Calculated properties

Crystal; Space group; Case; Method; Remark; A_iso(²⁹Si) [MHz]; A_dip(²⁹Si) (A∥ = A_iso + 2A_dip) [MHz]
diamond cubic Si; Fd-3m; niobium interstitial defect, charge +2, spin 3/2, about Td symmetry, nucleus: Si with 4 Si at 2.35 to 2.36 Å, 6.1 Å from the atom with the most spin, mean of 24 alike; PBEsol on HSE06 geometries; "sensitive to the k-mesh; the isotropic part lacks core polarization"; -1.29; -0.37
beta-Si₃N₄; -; silicon–nitrogen divacancy, charge +1, spin 1, on the N site with 3 Si at a mean 1.73 Å, about C1 symmetry, nucleus: Si with 4 N at 1.69 to 1.74 Å, 1.69 Å from the atom with the most spin; r2SCAN on HSE06 geometries; the isotropic part lacks core polarization; 13.0; -1.26
4H-SiC; -; silicon vacancy neighboring a substitutional titanium impurity at the silicon site, 4H polytype, charge -3, spin 1/2, on the hexagonal site of Si and the quasi-cubic site of Si, about C1 symmetry, nucleus: Si with 4 C at 1.83 to 1.91 Å, 1.83 Å from the atom with the most spin, the lower in isotropic coupling's size of 2 such; DD-PBE0 on HSE06 geometries; the isotropic part lacks core polarization; 27.5; 0.84
alpha-quartz SiO₂; P3₂21; oxygen vacancy neighboring a substitutional carbon impurity at the silicon site, charge -1, spin 1/2, about C1 symmetry, nucleus: Si with 3 O at 1.61 to 1.65 Å and 1 C at 1.87 Å, 1.87 Å from the atom with the most spin; r2SCAN on HSE06 geometries; the isotropic part lacks core polarization; 71.7; -5.76
Si2N2O; Cmc21; Ti on Si's site, charge -2, spin 1, about C1 symmetry, nucleus: Si with 3 N at 1.64 to 1.75 Å and 1 O at 1.65 Å, 3.13 Å from the atom with the most spin; PBEsol on HSE06 geometries; "this charge is never the stable one; the ground state is unsure; the isotropic part lacks core polarization"; -21.5; 0.61